Calculated properties

BiTlF6 [Fm-3m], +2.4% uniaxial strain along [001], other dimensions held by GLLB-SC (remark: doubtful: the differences between the cells may be largely numerical noise or rounding) -> hole conductivity effective mass (directional harmonic mean) 0.849 m_e
Au1 La2 Li1 O2 Te2 [P-4m2, #115], on the lattice of LiLa2AuO2Se2 by r²SCAN -> hole conductivity effective mass (directional harmonic mean) 0.379 m_e
Ba2 Bi1 I1 [R-3m, #166] by WC -> hole conductivity effective mass (directional harmonic mean) 0.491 m_e
anhydrous magnesium chloride, isolated sheet, +1% biaxial strain in its plane by HSE12s (remark: doubtful) -> hole conductivity effective mass (directional harmonic mean) 1.016 m_e